Calculated properties

r2SCAN with spin–orbit coupling run on tetragonal KTl2TaSe4 (space group I-42m) finished: VB spin splitting = 25 meV, VB spin-splitting coefficient α = 0.53 eV Å, spin splitting Δ_CB = 310 meV, coefficient α of the linear-in-k spin splitting in the conduction band = 1.1 eV Å
r2SCAN with spin–orbit coupling run on monoclinic CaCd2TeO6 (space group P21/c) finished: VB spin splitting = 0.00 meV, VB spin-splitting coefficient α = 0.00 eV Å, spin splitting Δ_CB = 0.00 meV, coefficient α of the linear-in-k spin splitting in the conduction band = 0.00 eV Å
r2SCAN with spin–orbit coupling run on triclinic C16H22La2O14P4 (space group P-1) finished: VB spin splitting = 0.00 meV, VB spin-splitting coefficient α = 0.00 eV Å, spin splitting Δ_CB = 0.00 meV, coefficient α of the linear-in-k spin splitting in the conduction band = 0.00 eV Å
r2SCAN with spin–orbit coupling run on triclinic C24H22I6S6 (space group P-1) finished: VB spin splitting = 0.00 meV, VB spin-splitting coefficient α = 0.00 eV Å, spin splitting Δ_CB = 0.00 meV, coefficient α of the linear-in-k spin splitting in the conduction band = 0.00 eV Å
r2SCAN with spin–orbit coupling run on monoclinic KCu2IBr2 (space group P21/m) finished: VB spin splitting = 0.00 meV, VB spin-splitting coefficient α = 0.00 eV Å, spin splitting Δ_CB = 0.00 meV, coefficient α of the linear-in-k spin splitting in the conduction band = 0.00 eV Å
r2SCAN with spin–orbit coupling run on triclinic RbTiSe3 (space group P-1) finished: VB spin splitting = 0.00 meV, VB spin-splitting coefficient α = 0.00 eV Å, spin splitting Δ_CB = 0.00 meV, coefficient α of the linear-in-k spin splitting in the conduction band = 0.00 eV Å
r2SCAN with spin–orbit coupling run on tetragonal lanthanum copper oxysulfide (space group P4/nmm) finished: VB spin splitting = 0.00 meV, VB spin-splitting coefficient α = 0.00 eV Å, spin splitting Δ_CB = 0.00 meV, coefficient α of the linear-in-k spin splitting in the conduction band = 0.00 eV Å
r2SCAN with spin–orbit coupling run on triclinic Sn2GeF6 (space group P-1) finished: VB spin splitting = 0.00 meV, VB spin-splitting coefficient α = 0.00 eV Å, spin splitting Δ_CB = 0.00 meV, coefficient α of the linear-in-k spin splitting in the conduction band = 0.00 eV Å
r2SCAN with spin–orbit coupling run on CsYCdS3 (space group Cmcm) finished: VB spin splitting = 0.00 meV, VB spin-splitting coefficient α = 0.00 eV Å, spin splitting Δ_CB = 0.00 meV, coefficient α of the linear-in-k spin splitting in the conduction band = 0.00 eV Å
r2SCAN with spin–orbit coupling run on KThO(AsO4) (space group C2/c) finished: VB spin splitting = 0.00 meV, VB spin-splitting coefficient α = 0.00 eV Å, spin splitting Δ_CB = 0.00 meV, coefficient α of the linear-in-k spin splitting in the conduction band = 0.00 eV Å
r2SCAN with spin–orbit coupling run on monoclinic LiTlZrSe3 (space group P21/m) finished: VB spin splitting = 0.00 meV, VB spin-splitting coefficient α = 0.00 eV Å, spin splitting Δ_CB = 0.00 meV, coefficient α of the linear-in-k spin splitting in the conduction band = 0.00 eV Å
r2SCAN with spin–orbit coupling run on triclinic Yb(H2SO4)2(HSO4)2 (space group P-1) finished: VB spin splitting = 0.00 meV, VB spin-splitting coefficient α = 0.00 eV Å, spin splitting Δ_CB = 0.00 meV, coefficient α of the linear-in-k spin splitting in the conduction band = 0.00 eV Å
r2SCAN with spin–orbit coupling run on monoclinic La2NIBr2 (space group C2/m) finished: VB spin splitting = 0.00 meV, VB spin-splitting coefficient α = 0.00 eV Å, spin splitting Δ_CB = 0.00 meV, coefficient α of the linear-in-k spin splitting in the conduction band = 0.00 eV Å
r2SCAN with spin–orbit coupling run on monoclinic C10H12I4N2Pb (space group P21/c) finished: VB spin splitting = 0.00 meV, VB spin-splitting coefficient α = 0.00 eV Å, spin splitting Δ_CB = 0.00 meV, coefficient α of the linear-in-k spin splitting in the conduction band = 0.00 eV Å
r2SCAN with spin–orbit coupling run on TaO(AsO4) (space group P4/n) finished: VB spin splitting = 0.00 meV, VB spin-splitting coefficient α = 0.00 eV Å, spin splitting Δ_CB = 0.00 meV, coefficient α of the linear-in-k spin splitting in the conduction band = 0.00 eV Å
r2SCAN with spin–orbit coupling run on triclinic CeSe2Br2 (space group P-1) finished: VB spin splitting = 0.00 meV, VB spin-splitting coefficient α = 0.00 eV Å, spin splitting Δ_CB = 0.00 meV, coefficient α of the linear-in-k spin splitting in the conduction band = 0.00 eV Å